First-principles data

A Ga atom (bonded to 4 O; 3.32 Å from the defect) at interstitial H (charge +1; as a hydroxyl; nearest metals Ga at 2.3 Å, Ga at 2.3 Å, Ga at 2.5 Å, Ga at 3.3 Å and Ga at 3.3 Å) in Ga-Zn-O in the amorphous phase (Ga:Zn at. ratio 5:1) was studied in LAK on r²SCAN geometries (remark: such values missed their lab check; a learned potential made the glass), where its quadrupole coupling C_Q of ⁷¹Ga equals 37.1 MHz. The reaction Hf-O + HBr → Hf-Br + H-O of one molecule with one Hf-O bond in amorphous phase of HfSiO₄ (at one 1.99 Å bond picked for a low transition state, with the attacked Hf bonded to 5 O, and the leaving O to 1 Si and 1 Hf at an angle of 109° to the bond, in the product) was studied in r²SCAN+rVV10 (remark: a learned potential made the glass; other bonds change too; the attacked bond doesn't fully break), where its distance from the attacked Hf to the leaving O equals 2.21 Å, its distance from the attacked Hf to the molecule's Br equals 2.64 Å, its distance from the molecule's Br to the transferred H equals 2.74 Å and its distance from the leaving O to the transferred H equals 0.99 Å. Within RPBE//r²SCAN+rVV10, the etch step (*Ge)SiH2Cl + H2O(g) → *GeH + SiH2Cl(OH)(g) (H2O breaking the last Si-Ge back bond) on (111)-oriented germanium in which every top surface atom carries one H atom (simulation cell of 1.25 nm²) (remark: not checked against measurements) is found to have an adsorption energy before reaction (negative if bound) of 0.03 eV, a reaction energy (from the separated reactants to the separated products) of -0.71 eV, a reaction energy (from the separated reactants to the adsorbed products, before desorption) of -0.48 eV and a desorption energy of the gaseous product of -0.23 eV. Ni at the Zn position (Ni(Zn)) in zinc-blende ZnS was studied in r²SCAN with HSE06 band edges (remark: this method missed its lab check on levels), where its zero phonon line (hole capture at charge -1) equals 2.27 eV, its relaxation energy (hole capture at charge -1) equals 0.24 eV, its mean phonon energy (hole capture at charge -1) equals 27 meV, its lower bound on the Huang Rhys factor (hole capture at charge -1) equals 9.0, its classical barrier to nonradiative capture (hole capture at charge -1) equals 4.34 eV and its emission width at 300 K (hole capture at charge -1) equals 0.27 eV. An O atom (of a hydroxyl; neighbours Ga at 1.88 Å (which has 4 O), Ga at 1.91 Å (5 O); H at 0.984 Å; 0.98 Å from the defect) at interstitial H (charge +1; as a hydroxyl; nearest metals Ga at 2.6 Å, Ga at 2.6 Å, Ga at 2.7 Å, Ga at 3.1 Å and In at 3.3 Å) in amorphous In-Ga oxide (In:Ga = 1:2) was studied in HSE06 on r²SCAN geometries (remark: such values missed their lab check; a learned potential made the glass; includes a lasting rearrangement of the glass; the sign means little, as η is near 1), where its quadrupole coupling C_Q of ¹⁷O equals 6.61 MHz and its field-gradient asymmetry η equals 0.83. O₂* dissociation to 2 O* on CH₂CHCH₂/Ir(211) at a coverage of 1.8 CH₂CHCH₂/nm² (in-plane cell area 1.09 nm²) was studied in harmonic transition-state theory on r²SCAN+rVV10//rev-vdW-DF2 (remark: the same calculation in rev-vdW-DF2 missed its lab check on clean surfaces' barriers; no saddle was found on the path), where its log10 of the forward rate constant in s⁻¹ (200 °C) equals 13.0, its log10 of the forward rate constant in s⁻¹ (300 °C) equals 13.1, its log10 of the forward rate constant in s⁻¹ (400 °C) equals 13.1 and its log10 of the backward rate constant in s⁻¹ (300 °C, per site at unit coverages) equals -9.5. Within DD-r²SCAN, interstitial P (Pᵢ) in cubic InP (F4̄3m) (M_tot = 0 μ_B at q = +1, M_tot = 1 μ_B at q = 0) (remark: a lower electronic state was found; one vibration describes it poorly; from an extrapolated curve; such barriers missed their lab check, and real ones can be far lower) is found to have a classical capture barrier from the configuration-coordinate curves (electron capture at charge +1) of 0.18 eV and a Marcus capture barrier (electron capture at charge +1) of 0.04 eV. Within HSE, a Ge dangling bond (backed by two Si and one Ge) near the interface of SiO2 on relaxed Si0.25Ge0.75(001) (0.9 Å into the Si0.25Ge0.75 from interface 1, total charge 0, reaction: Ge-H → bare Ge + H on a nearby anion) (remark: one path at one site in one model; this method missed its lab check) is found to have a forward barrier of 2.11 eV, a reverse barrier of 0.22 eV and a reaction energy (final less initial state) of 1.89 eV. Within r²SCAN+rVV10, a single Pd atom adsorbed on monolayer 1T-ZrS₂ (remark: this method missed its lab check on metal adatoms) is found to have an adsorption energy from the free atom (negative if bound) of -3.948 eV. Within r²SCAN, a Zn atom (bonded to 4 O; 3.11 Å from the defect) at an O vacancy holding one H (charge -1; as H on metal; the missing O was bonded to 4 Zn; nearest metals Zn at 1.6 Å, Zn at 1.8 Å, Zn at 2.1 Å, Zn at 2.3 Å and Zn at 3.1 Å) in amorphous Ga-Zn oxide (Ga:Zn = 1:5) (remark: not checked against measurements; a learned potential made the glass; it may ionize in a larger cell; metals trap two of the electrons, and in HSE06 such forms are almost never as stable as charge +1; without the cell's charged background, about 0.2 eV higher per unit of positive charge; with the core hole its sign may differ) is found to have an initial-state Zn 1s binding-energy shift (relative to its element's mean in the defect-free film) of -0.01 eV and an initial-state Zn 1s binding-energy shift (relative to the same atom without the defect) of -0.17 eV. Within r²SCAN+rVV10 with PBEsol's Born charges and ε∞, perovskite BaZrO3 with 1 Si for Zr in 8 formula units (stress-free, space group Cm, pseudocubic axes a ≤ b ≤ c, single domain at 0 K and fixed strain) (remark: this method missed its lab check; functionals disagree over twofold along one direction; functionals disagree on how polar it is; the cell is polar, so this may be a frozen ferroelectric's response; its symmetry isn't settled) is found to have a mean static permittivity of 47.7, a static permittivity along a of 47.6, a static permittivity along b of 47.6 and a static permittivity along c of 47.8. The band of the umbrella of CH3 bonded to C (3 modes per cell) at the reacting site before the step O-SiH2(NHtBu)* + H2O → O-SiH2(OH)* + tBuNH2 (earlier: SiH2(NHtBu)2 binds at O-H and loses NHtBu as tBuNH2) on a-InGaZnO₄ with 6.9 surface OH sites per nm² (in-plane cell area of 1.2 nm²) was studied in r²SCAN+rVV10 (remark: not checked against measurements; one small patch, and a learned potential made the glass), where its infrared intensity (per cell, field normal to the surface) equals 12 km/mol. Within r²SCAN+rVV10, the ligand transfer F* + AlCl(CH3)2 → Cl* + AlF(CH3)2, which hands Cl to a top Zr atom (originally bonded to 6 F) on amorphous ZrF4 (1.39 nm² cell) (remark: one site of one small amorphous model) is found to have a zero-point correction to the activation barrier (from the adsorbed state) of -0.02 eV, a zero-point correction to the transition-state energy (relative to the separated reactants) of 0.05 eV, a zero-point correction to the adsorption energy before reaction of 0.07 eV and a zero-point correction to the reaction energy (from the separated reactants to the separated products) of 0.00 eV. Within r²SCAN on HSE06 geometries, the complex formed by Al at the Zr position and C at the O position (Al(Zr)–C(O)) in HfZrO₄ (Pc) (polar orthorhombic phase, Hf and Zr in alternate (001) planes, charge 0, spin 1/2, on the O site with 1 Hf and 2 Zr at a mean 2.11 Å, about C1 symmetry, nucleus: Hf with 7 O at 2.03 to 2.84 Å and 1 C at 2.31 Å, 2.31 Å from the atom with the most spin) (remark: the isotropic part lacks core polarization) is found to have an isotropic ¹⁷⁷Hf hyperfine coupling a of -31.8 MHz and an axial ¹⁷⁷Hf hyperfine coupling b (A∥ = a + 2b) of 0.43 MHz. Within PBE0-D3(BJ)//ωB97X-D3(BJ), the gas-phase dissociative ionization e⁻ + SnMe3(NiPr2) → SnMe2(NiPr2) + CH3⁺ + 2 e⁻ (remark: not checked against measurements) is found to have a thermochemical threshold energy at 0 K of 12.70 eV. InGaZnO4 (R3m) with Sn on 6.25% of the Zn sites (7.7×10²⁰ cm⁻³) (crystal with Ga and Zn in separate layers, periodic array of neutral dopants, at the undoped r2SCAN lattice, no spin-orbit coupling) was studied in r²SCAN (remark: the same calculation in HSE06 missed its lab check), where its theoretical change in the band gap (undoped host with as many electrons in jellium) equals 0.000 eV, its rise of the absorption edge (undoped host with as many electrons in jellium) equals 1.447 eV, its optical effective mass (undoped host with as many electrons in jellium) equals 0.497 m_e and its unscreened plasma energy (undoped host with as many electrons in jellium) equals 2.06 eV.